Simulation summary

Crystal, System, Theory, Remark, Result
bare monoclinic ZrO2(-111), "P atom (in Cl2P; bonded to 2 Cl, and to O of the surface) of reacted PCl3 (split into Cl2P (on O and Zr) and Cl (on Zr)), coverage 0.75 per nm²", r²SCAN ΔSCF on r²SCAN+rVV10 geometries, not checked against measurements; other products may be lower, "P 2p3/2 chemical shift referenced to the phosphorus atom bonded to 3 Cl in the free PCl3 molecule -1.50 eV; P 2p3/2 BE shift, initial-state part (reference: P bonded to 3 Cl in gas-phase PCl3) -0.11 eV; P 2p3/2 BE shift due to final-state effects, referenced to P with 3 bonded Cl neighbors in PCl3 vapor -1.39 eV"
"monoclinic HfO2(001) after amination, with bridge-bonded NH2 at 3.8 nm⁻² and bridge-bonded OH at 3.8 nm⁻²", "P atom (bonded to 3 H, and to Hf of the surface) of intact adsorbed PH3, surface concentration Γ = 0.95 nm⁻²", PBEsol ΔSCF on r²SCAN+rVV10 geometries, "not checked against measurements; the surface is metastable, as it has a lower form", P 2p3/2 chemical shift referenced to the phosphorus atom bonded to 3 H in the free PH3 molecule -1.04 eV
bare Ru(0001), "P atom (bonded to 3 O and C) of intact adsorbed BuPO3H2, coverage 0.63 per nm²", RPBE ΔSCF on r²SCAN+rVV10 geometries, not checked against measurements, "core-level P 2p3/2 binding-energy shift (relative to P bonded to 3 O and C in gaseous BuPO3H2, after adding the adsorbate-free surface's work function) -0.42 eV"